PBEsol predicts that a Ti dopant on a Zr site (next to 5 Rh and 3 Ru) in Zr3RuRh2 (P-3m1) (1 in every 18 substituted) has a substitution energy of 0.17 eV. Experiment gives Bi2S3 (Pnma) a smallest direct gap of 1.7 eV (electrodeposited film). PBEsol+D3(BJ) predicts that the (0001) surface of Bi2S3 (R-3c) (12.4 Å film) has a calculated minimum vertical band gap of 1.314 eV. MACE-MPA-0 (machine-learned potential) gives Ta6Co7 (R-3m) an arithmetic mean of the Voigt and Reuss shear moduli of 77.11 GPa, an E_Hill of 207.3 GPa, an elastic stiffness coefficient c11 of 324.0 GPa, an elastic stiffness coefficient c12 of 161.6 GPa, an elastic stiffness coefficient c13 of 164.1 GPa and an elastic stiffness coefficient c33 of 368.4 GPa. HSE06 gives the Hf5In3(1 1 0) surface (P4/mmm) (thickness t = 6.5 Å) a WF of 3.96 eV. r2SCAN+rVV10 predicts that the wolframite-type MgMoO4(1 1 0) surface (thickness t = 10.9 Å) has an electron affinity of 4.46 eV. rMS-RPBEl gives BaYAuTe3 (Cmcm) a heat of formation of -1.32 eV atom⁻¹. LDA gives Cs3Tl2GaO6 (C2/m) (remark: doubtful) a directionally averaged hole effective mass (harmonic mean) of 1.631 m0. rVV10 predicts that a 2D sheet of TiSbSe4 (C2/m) (2 monolayers) has an electronic density of states near the Fermi level (within about 0.2 eV) of 0.472 states/eV per atom. r2SCAN gives the (11-20) surface of Ni3AuSn6 (R-3m) (6.4 Å film) an electronic density of states near the Fermi level (within about 0.2 eV) of 0.568 states/eV per atom. MS-B86bl predicts that Sn substituting for Pd in L12 PdCu3 (Pm-3m) (1 in 8) has an electronic density of states near the Fermi level (within about 0.4 eV) of 0.297 states/eV per atom. r2SCAN+SOC gives an Y dopant on a Pd site in delta-Pd2Al3 (1 in every 18 substituted) (remark: doubtful: it includes the strain energy of another functional's geometry) a substitution energy of 3.71 eV. PBEsol predicts that a P dopant on an O site (site 3 of 4) in hexagonal YGaO3 (P63cm) (1 in every 18 substituted) has a substitution energy of 7.18 eV.